First-principles data

r²SCAN+rVV10 run on H-covered Al(110) at a coverage of 13.3 H atoms/nm², starting from the clean surface, 0.90 nm² slab cell (remark: a rebuilt layer, which a real surface needn't reach; from a provisional projection) finished: mean ICOHP per H-Al bond, added H with 2 Al neighbors = -3.08 eV, mean hydrogen–aluminum bond order (ICOBI) for added hydrogen bound to 2 Al = 0.41